Calculated properties

With r²SCAN, harmonic, we obtain for Mg2InPN4 (Pmn21, no. 31) a lowest Γ-point optical phonon frequency (r2SCAN, negative if imaginary) of 112 cm-1, a highest zone-centre mode frequency from r²SCAN, neglecting LO–TO splitting of 908 cm-1, a lowest r2SCAN phonon frequency at zone-boundary points q = G/2 (negative if imaginary) of 78 cm-1, a frequency of the leading phonon instability in r²SCAN (negative, 0 if no mode is unstable) of 0 cm-1, a highest phonon frequency calculated with r2SCAN of 980 cm-1 and a mean vibrational frequency from the r²SCAN functional of 468 cm-1.
Calculations on the (11-20) surface plane of Y3Zn2Al intermetallic (P-3m1, no. 164) with r²SCAN+rVV10 yield an E_vac − EF of 3.73 eV.
Calculations on Nd(OH)2Cl (P21/m, no. 11) with r2SCAN meta-GGA yield a calculated density of 4.65 g/cm3 and a ΔE vs. competing phases of -56 meV per atom.
With r2SCAN meta-GGA, we obtain for Mn2Co3Si (manganese cobalt silicide) (Cmmm, no. 65) a formation energy from the elements of -0.33 eV per atom.
With r2SCAN meta-GGA, we obtain for Sb2AsSe2 (C2/m, no. 12) a high-frequency dielectric constant ε∞ (r2SCAN) of 18.49.
Calculations on Y2MnCo2 (Immm) with r2SCAN meta-GGA yield a maximum local magnetic moment of 3.65 μB, a saturation magnetization of 0.00 T, an absolute spin polarisation at the Fermi level of 0.00 % and a min(E_non-FM) − EFM of -23 meV per magnetic atom.
With r²SCAN+rVV10, we obtain for Ag2ZnSiS4 (Pc) a calculated density of 4.42 g/cm3, a ΔE vs. competing phases of -12 meV per atom and a cohesive energy Ec of 3.75 eV per atom. Experiment gives it a density of 4.366 g/cm³ (monoclinic, calculated from X-ray cell).
With r2SCAN meta-GGA, we obtain for Pd4Ag3 intermetallic (R-3m, no. 166) a formation energy from the elements of -0.06 eV per atom.
Calculations on LaNiSn intermetallic (Pnma, no. 62) with GGA-PBEsol yield a calculated density of 8.14 g/cm3, a ΔE vs. competing phases of -18 meV per atom and a N(EF) of 0.67 per eV per atom.
Calculations on Nb4WSe10 (niobium tungsten selenide) (R3m, no. 160) with r²SCAN+rVV10 yield a volume per atom of 22.1 Å3/atom.
Calculations on Ba2Sr6Ni intermetallic (Fm-3m, no. 225) with r2SCAN meta-GGA yield a volume per atom of 51.9 Å3/atom.
With r2SCAN meta-GGA, we obtain for the (10-17) surface of Y4HfN5 (R-3m) an E_vac − EF of 2.43 eV.